Simulation summary

crystal	symmetry	case	functional	cell volume per atom [A^3/atom]
CdZnTe2	P3m1	under biaxial strain of +1% in the (0001) plane	bond-order (force field)	31.1